HSE06 run on ZrNiGe2 (P4/nmm), v(Zr)⁰, periodic cell with 32 atoms finished: density of states within about 0.4 eV of the Fermi level = 0.454 states/eV per atom
vdW-DF-cx run on Zr3CoGe2 (Pnma) finished: density of states within about 0.4 eV of the Fermi level = 0.739 states/eV per atom
PBEsol run on Ag3GaAl2 (Pmmn), H(i)⁰, periodic cell with 24 atoms finished: density of states within about 0.4 eV of the Fermi level = 0.230 states/eV per atom
BEEF-vdW run on BaAuIn2Ge (I4mm), In(Au)⁰, periodic cell with 25 atoms finished: density of states within about 0.4 eV of the Fermi level = 0.336 states/eV per atom